{"formula": "magnesium oxide", "case": "Mg monovacancy (V_Mg), charge 0, spin 1, about D4h symmetry", "xc": "hybrid DFT (HSE06)", "remark": "HSE06, which gave the structure, may spread the hole too far", "N↑ − N↓ summed over all Mg atoms [electrons]": -0.03, "N↑ − N↓ summed over all O atoms [electrons]": 2.03}
{"formula": "quartz (silica)", "sg": "P3₂21, No. 154", "case": "substitutional Mg impurity at the Si site (Mg_Si), charge -1, spin 1/2, about C1 symmetry", "xc": "DD-PBE0 on HSE06 geometries", "remark": "HSE06, which gave the structure, may spread the hole too far", "N↑ − N↓ summed over all Mg atoms [electrons]": -0.01, "N↑ − N↓ summed over all O atoms [electrons]": 1.01, "N↑ − N↓ summed over all Si atoms [electrons]": 0.00}